Simulation summary

Within RPBE, a (0001)-oriented CaNi5Pt42 surface [P-3m1] (remark: on the CaPt3 side of (0001), O next to Ca, H to Pt) is found to have a DFT-RPBE H2O dissociation barrier starting from the gas-phase molecule of 0.03 eV, a DFT-RPBE H2O dissociation barrier relative to the adsorbed molecule of 0.57 eV and a H2O dissociation TS energy (RPBE) of 0.03 eV.
Within RPBE, a (112)-oriented monoclinic Cu6Sn5 surface (remark: on (112), O next to Sn, H to Cu) is found to have a DFT-RPBE H2O dissociation barrier starting from the gas-phase molecule of 1.11 eV and a H2O dissociation TS energy (RPBE) of 1.11 eV.
Within RPBE, a (0001)-oriented Zr13Hg6N8 surface [P-3m1] (remark: on (0001), nearest to Hg) is found to have a DFT-RPBE H2O dissociation barrier starting from the gas-phase molecule of 1.55 eV and a H2O dissociation TS energy (RPBE) of 1.55 eV.
a (010)-oriented Fe6AlB6 surface [Cmmm] was studied in RPBE (remark: on (010), with the saddle 0.01 eV below the gas), where its DFT-RPBE H2O dissociation barrier starting from the gas-phase molecule equals 0.00 eV.